We ran PBEsol on Zr2CN [R-3m] (+1.5% biaxial strain parallel to (0001)) and found that its average volume per atom is 12.5 Å³/atom.
We ran PET-MAD-S 1.6 (machine-learned potential) on Ba2Li2PAs [Pmm2] and found that its shear modulus (VRH average) is 23.67 GPa, its modulus of elasticity (Hill average) is 58.42 GPa, its Poisson's ratio (Hill) is 0.234, its polycrystalline longitudinal sound velocity is 4.052 km/s, its S-wave velocity of the polycrystalline material is 2.388 km/s and its Debye temperature Θ_D from the average sound velocity is 264.9 K.
We ran PBEsol on Li2TaNbO6 [R-3] (-1% uniaxial strain along [11-20]) and found that its mean lateral strain ε_lat is 0.220 %.
When a two-dimensional crystal of SnO (-0.5% uniaxial strain along the shortest lattice vector) is calculated with WC, the theoretical lowest direct bandgap is 3.216 eV.
We ran PBEsol on Ir5Y [P6/mmm] and found that its density of electronic states g(E) within roughly 0.2 eV on either side of the Fermi level is 1.252 states/eV per atom, its shear modulus (VRH average) is 114.9 GPa, its modulus of elasticity (Hill average) is 300.4 GPa, its C11 is 388.8 GPa, its C12 is 182.0 GPa and its C13 is 168.4 GPa.
We ran HSE06@PBE on MoW3O12 [P4] (+1.5% biaxial strain parallel to (001)) and found that its theoretical band gap is 1.77 eV.
We ran PBE on Al2Ta3Ti3C4 [P-3m1] (-1.6% biaxial strain parallel to (11-20)) and found that its average volume per atom is 12.8 Å³/atom.
When Cd2AsBr [P3m1] is calculated with PBEsol0, the theoretical band gap is 0.61 eV.